[DFT-r2SCAN] CaCu2O3 [Cmmm, orthorhombic]: ratio of bulk modulus to shear modulus = 2.28, longitudinal speed of sound = 6.17 km/s, shear wave velocity = 3.25 km/s, average elastic wave velocity vm = 3.63 km/s, Debye temperature = 474 K, amorphous limit of the lattice thermal conductivity = 1.4 W/(m·K)
[DFT-r2SCAN] Hf2GaGe3 [Amm2, orthorhombic]: mean Bader effective charge QB of Hf = 1.46 e, mean Bader effective charge QB of Ga = -0.24 e, mean Bader effective charge QB of Ge = -0.89 e
[DFT-r2SCAN] HfCu9In2 [R-3m, rhombohedral]: Vzz(Hf) = 16.6 ×10²¹ V/m², ηQ(Hf) = 0.00, Hf quadrupolar coupling constant CQ (absolute value) = 1353 MHz, highest Hf NQR frequency = 290 MHz, Vzz(In) = -0.75 ×10²¹ V/m², ηQ(In) = 0.00
[r2SCAN+rVV10] C4H2CoN2O5S [P21]: C44 = 14.1 GPa, C55 = 18.7 GPa, C66 = 13.1 GPa, C15 = -3.1 GPa, C25 = -4.1 GPa, C35 = -16.0 GPa